Computed values

| formula | space group | theory | ΔE_f [eV/atom] |
|---|---|---|---|
| Ti6ON5 | C2/m | DFT-r2SCAN | -2.09 |